Simulation summary

SnMgS2 (P4mm), at 2 GPa
functional: rev-vdW-DF2
atomic volume: 22.8 Å3/atom

scandium indium gallium oxide (ScInGa2O6) (P3m1)
functional: PBEsol
K_0: 179 GPa

InBP2 (R3m)
functional: PET-OMAD-S (machine-learned potential)
atomic volume: 17.8 Å3/atom

barium lead titanium oxide (BaPbTi2O6) (Pmm2), ε_[001] = -2%, uniaxial
functional: r²SCAN
remark: doubtful
electron band mass: 0.72 m₀

potassium lanthanum hafnium oxide (KLaHf2O6) (Amm2)
functional: PBE
orientationally averaged effective hole mass (harmonic average): 1.422 m₀

LiCa4GaAs4 (Cm)
functional: HSE06@PBE
calculated smallest direct gap: 0.797 eV

Ga4TeSeS2 (P3m1)
functional: LDA
remark: doubtful: it includes the strain energy of another functional's geometry
formation enthalpy: -0.55 eV atom⁻¹

GeSi2 (C2/m), +2.4% uniaxial strain along [100]
functional: optB86b-vdW
calculated E_g: 0.40 eV

W3NbS4Te4 (Pm), -1.2% biaxial strain in the (010) plane
functional: r²SCAN+rVV10
density of states within about 0.4 eV of the Fermi energy: 0.316 states/eV per atom

tetragonal lanthanum vanadate, under biaxial strain of +1% in the (100) plane
functional: LDA
strain-induced change in total energy: 2.814 meV atom⁻¹
half-trace of the in-plane stress tensor (compression negative): 3.020 GPa

GeSi2N4 (P21/m), under biaxial strain of -1.6% in the (001) plane
functional: GFN1-xTB (tight binding)
electron band mass: 0.92 m₀

AuAlO2 (R-3m), started as R-3m
functional: MACE-MPA-0 (machine-learned potential)
atomic volume: 11.5 Å3/atom

lithium gold nitride (Li7Au2N3) (R-3m)
functional: r²SCAN
calculated smallest direct gap: 0.987 eV

wurtzite magnesium oxide (P63mc), ε_[0001] = +1.6%, uniaxial
functional: PBE
strain-induced change in total energy: 0.665 meV atom⁻¹
uniaxial tensile stress (negative in compression): 1.185 GPa

Pt5PdGe2Si (Amm2), ε_[010] = +3%, uniaxial
functional: PET-OMat-S (machine-learned potential)
strain-induced change in total energy: 4.581 meV atom⁻¹
uniaxial tensile stress (negative in compression): 3.131 GPa

strontium tin titanium oxide (Sr2SnTiO6) (P4/mmm)
functional: rigid-ion Morse (force field)
atomic volume: 12.8 Å3/atom

RuCo2PtAl4 (Cmmm)
functional: LDA
frequency of the lowest Γ-point optical mode (negative values denote imaginary frequencies): 120.2 cm-1

sodium aluminum telluride (NaAlTe2) (I4/mcm), under biaxial strain of -0.5% in the (001) plane
functional: PBE
orientationally averaged effective hole mass (harmonic average): 0.764 m₀
strain-induced change in total energy: 0.224 meV atom⁻¹
half-trace of the in-plane stress tensor (compression negative): -0.241 GPa

ordered W0.5Mo0.5Te2 (Cm), P = 3 GPa
functional: GW (G0W0@PBE)
calculated E_g: 0.80 eV

Pb2TiSnO6 (Pmm2)
functional: PBE
electron band mass: 0.58 m₀

Ti-W-Ir-Cu compound Ti3WIrCu5 (Amm2), P = 4 GPa
functional: r²SCAN
atomic volume: 13.4 Å3/atom

barium calcium hafnium oxide (BaCaHf2O6) (P4/mmm)
functional: r²SCAN
frequency of the lowest Γ-point optical mode (negative values denote imaginary frequencies): -131.3 cm-1

ordered W0.75Mo0.25S2 (Imm2), under biaxial strain of +1.6% in the (010) plane
functional: PBE+D3(BJ)
maximum first-shell bond length around sulfur: 2.419 angstrom
ε_⊥ (normal to the (010) plane): -0.518 %

chromium nitride (CrN) (I4/mmm), P = 2.5 GPa
functional: PBEsol
relative change in volume ΔV/V_0: -0.903 %